DFT results

MACE-MPA-0+D3(BJ) (machine-learned potential) run on orthorhombic Au₂HgGeS₄ in No. 31 finished: heat of formation = -0.15 eV/atom
HSE06 run on Rh7In in Fm-3m finished: heat of formation = -0.13 eV/atom